trirutile-type Li<sub>2</sub>TiF<sub>6</sub> by r2SCAN → CBM effective mass 45.00 m₀
Ca<sub>2</sub>CdSnCl<sub>8</sub> (space group P2/m, No. 10) by r2SCAN+rVV10 → CBM effective mass 1.40 m₀
CrAsO<sub>4</sub> (space group Pnma, No. 62) by r2SCAN+U → CBM effective mass 1.70 m₀
CaHfO3 (space group Cmcm) by r2SCAN → CBM effective mass 0.65 m₀
LiTl<sub>3</sub>F<sub>4</sub> (space group Pmn2<sub>1</sub>, No. 31) by r2SCAN → CBM effective mass 0.72 m₀
Ni<sub>2</sub>Sc<sub>2</sub>O<sub>7</sub> (space group Fd-3m, No. 227) by r2SCAN+U → CBM effective mass 0.98 m₀
PbZrV<sub>2</sub>O<sub>8</sub> (space group P-3m1, No. 164) by r2SCAN → CBM effective mass 1.60 m₀
BaNiCl<sub>5</sub> (space group Immm, No. 71) by r2SCAN+U+rVV10 → CBM effective mass 2.40 m₀